Simulation summary

L12 AuPd3 [Pm-3m] was studied in PW91, where its E_form equals -0.05 eV/atom. Within PBEsol, GeSi₂ [P3̄m1] is found to have an incompressibility of 85 GPa.